Simulation summary

According to DFT (r2SCAN), triclinic Lu$_{4}$Hf$_{3}$O$_{12}$ (space group P-1) has a calculated band gap of 4.90 eV.

According to r²SCAN+rVV10, triclinic Cu$_{3}$Ga$_{4}$Se$_{8}$ (space group P1) has an energy of formation of -0.55 eV per atom.

At the DFT (r2SCAN) level, orthorhombic Mg$_{2}$Ta$_{2}$Mo$_{3}$N$_{8}$ (0 2 1) (space group Cmcm) shows a surface energy of 2.57 J/m².

According to hybrid DFT (HSE06), monoclinic Li$_{2}$BiSbO$_{6}$ (space group C2) has a calculated band gap of 3.39 eV.

At the r²SCAN+rVV10 level, monoclinic NbPo$_{2}$ (space group C2/m) shows a net moment of 0.00 μB per atom.

According to DFT (r2SCAN), CrMn5RhIr5Pd (space group I4mm) has a density of 13.89 g/cm³, an energy above competing phases of 30 meV/atom, a cohesive energy of 5.38 eV/atom and a states at Fermi level of 0.57 per eV per atom.

According to r²SCAN+U, monoclinic Ba$_{3}$FeMo$_{2}$O$_{12}$ (space group C2/c) has a net moment of 0.00 μB per atom.

At the DFT (r2SCAN) level, tetragonal TlLa$_{2}$BiO$_{7}$ (space group P4$_{1}$22) shows an energy of formation of -2.25 eV per atom.

According to DFT (r2SCAN), orthorhombic Sn$_{3}$GeO$_{8}$ (space group Cmmm) has a density of 6.78 g/cm³, an energy above competing phases of 30 meV/atom and a cohesive energy of 4.86 eV/atom.

According to r²SCAN+rVV10, tetragonal Ba$_{3}$ScRuAsO$_{4}$ (space group P4/nmm) has a volume of 19.6 Å³ per atom.

At the DFT (PBEsol) level, cubic MgTiPt$_{2}$ (3 3 1) (space group Fm-3m) shows a work function of 4.18 eV.

At the PET-MAD, by classical dynamics level, trigonal Hf$_{24}$In$_{7}$Ga$_{8}$B$_{24}$ (space group P321) (temperature: 1000) shows a mean linear thermal expansion from 300 K to 1000 K in dynamics under a universal potential of 10.1 10⁻⁶/K.